First-principles data

RPBE//rev-vdW-DF2 run on CNC(CH3)NC/Ru(10-15) (remark: the same calculation in rev-vdW-DF2 missed its lab check) finished: formation energy E_f with respect to gaseous CH4, NH3 and H2 = 6.20 eV
rev-vdW-DF2 run on CH2CHO/Mo(321) (remark: this method missed its lab check) finished: formation energy E_f with respect to gaseous CH4, H2O and H2 = 0.36 eV
HSE run on Cl_O in a-InGaZnO4, fourfold O site in the pristine host with Ga at 1.83 Å and In at 2.11, 2.18 and 2.27 Å, EF = EC, ½Cl2 and ½O2 as references (remark: a learned potential made the glass; not checked against measurements; one site in one model; the ion has left its site, so it's more like an interstitial near a neutral vacancy; includes a lasting rearrangement of the glass) finished: formation energy in charge state -1 = 2.51 eV